Simulation summary

| crystal | case | method | remark | free-surface segregation energy from a substitutional site in bulk CuAl2 (negative if bound) (antisite atom on the CuAl2 fracture surface) [eV] |
|---|---|---|---|---|
| Al substituting for Cu at the coincidence interface of Al-terminated θ-CuAl2(001) with TiN(001) | one antisite atom per 0.72 nm², matched at 1:4 surface cells, rotated by 0°, TiN strained by 0.3% and 0.3% | DFT (r2SCAN) | not checked against measurements; an idealized interface, with no sites tried inside the TiN | 0.03 |